Computed values

K3OBr (Pm-3m) by HSE06 → high-frequency dielectric constant 2.59, refraction index 1.61, birefringence magnitude 0.000, below-gap reflectance 0.055, electronic polarizability 11.3 Å³ per formula unit
LiHSeO3 (P2_12_12_1) by HSE06 → high-frequency dielectric constant 2.58, refraction index 1.61, birefringence magnitude 0.082, below-gap reflectance 0.054, electronic polarizability 6.09 Å³ per formula unit
BaSr2V2O8 (R-3m) by HSE06 → high-frequency dielectric constant 3.51, refraction index 1.87, birefringence magnitude 0.004, below-gap reflectance 0.093, electronic polarizability 20.6 Å³ per formula unit
Lu2MgS4 (Fd-3m) by r²SCAN → high-frequency dielectric constant 5.03, ionic contribution to the dielectric constant 6.61, refraction index 2.24, birefringence magnitude 0.000, below-gap reflectance 0.147, electronic polarizability 22.5 Å³ per formula unit